We ran HSE06 on AgAuBr4 in P2_1/c and found that its theoretical smallest valence-to-conduction band separation at the same k-point is 1.46 eV. When TlNbO3 (thallium niobate) in R-3 is calculated with r2SCAN, the magnetic moment per atom is 0.00 μ_B/atom.